Simulation summary

- amorphous phase of InGaZnO₄ (3 K/ps quench), O atom (neighbours Ga at 1.88 Å (which has 4 O), Zn at 1.93 Å (4 O), Zn at 2.08 Å (4 O), Zn at 2.11 Å (4 O); 2.5 Å from the defect) at an O vacancy (charge +2; the missing O was bonded to 1 In, 1 Ga and 2 Zn; nearest metals Zn at 2.1 Å, In at 2.2 Å, Zn at 2.3 Å, Ga at 2.6 Å and Ga at 3.6 Å): HSE06 ΔSCF on r²SCAN geometries (remark: not checked against measurements; a learned potential made the glass; includes a lasting rearrangement of the glass; without the cell's charged background, about 0.2 eV higher per unit of positive charge) O 1s binding energy relative to the average for oxygen in the defect-free film 0.08 eV